First-principles data

| formula | space group | functional | density of states within about 0.4 eV of the Fermi level [states/eV per atom] | shear modulus (Hill average) [GPa] | Young's modulus (Hill average) [GPa] | elastic constant C11 [GPa] | elastic constant C12 [GPa] | elastic constant C13 [GPa] |
|---|---|---|---|---|---|---|---|---|
| TaTi2Mo5 | P42/mmc | PBEsol | 0.983 | 60.45 | 166.4 | 347.6 | 165.5 | 163.0 |